1. cubic LiTl₂AsF₆ (space group Fm3̄m): r²SCAN shifted to the HSE06 gap photon energy hν at the 10 per micron onset of direct absorption 5.39 eV, direct absorption coefficient at 589 nm 0.00 per μm, photovoltaic efficiency limit of a 0.5 μm film from direct optical transitions 0.0 %
2. triclinic Li₅Ni₃Co₂O₁₀ (space group P1̄): r²SCAN+U shifted to the HSE06 gap photon energy hν at the 10 per micron onset of direct absorption 1.46 eV, photovoltaic efficiency limit of a 0.5 μm film from direct optical transitions 32.3 %
3. cubic Fr₂RbCmCl₆ (space group Fm3̄m): r²SCAN+rVV10 shifted to the HSE06 gap photon energy hν at the 10 per micron onset of direct absorption 6.19 eV, direct absorption coefficient at 589 nm 0.00 per μm, photovoltaic efficiency limit of a 0.5 μm film from direct optical transitions 0.0 %
4. cubic Fr₂LiCmBr₆ (space group Fm3̄m): r²SCAN+rVV10 shifted to the HSE06 gap photon energy hν at the 10 per micron onset of direct absorption 6.23 eV, direct absorption coefficient at 589 nm 0.00 per μm, photovoltaic efficiency limit of a 0.5 μm film from direct optical transitions 0.0 %
5. Sr2GdUO6 (space group Fm-3m): r²SCAN+U shifted to the HSE06 gap photon energy hν at the 10 per micron onset of direct absorption 5.45 eV, direct absorption coefficient at 589 nm 0.00 per μm, photovoltaic efficiency limit of a 0.5 μm film from direct optical transitions 0.1 %
6. elpasolite Rb2KGaF6 (space group Fm-3m): r²SCAN shifted to the HSE06 gap photon energy hν at the 10 per micron onset of direct absorption 9.32 eV, direct absorption coefficient at 589 nm 0.00 per μm, photovoltaic efficiency limit of a 0.5 μm film from direct optical transitions 0.0 %
7. K2LiInF6 (space group Fm-3m): r²SCAN shifted to the HSE06 gap photon energy hν at the 10 per micron onset of direct absorption 8.43 eV, direct absorption coefficient at 589 nm 0.00 per μm, photovoltaic efficiency limit of a 0.5 μm film from direct optical transitions 0.0 %
8. Rb2Tl2S3 (space group C2/m): r²SCAN+rVV10 shifted to the HSE06 gap photon energy hν at the 10 per micron onset of direct absorption 1.35 eV, photovoltaic efficiency limit of a 0.5 μm film from direct optical transitions 23.7 %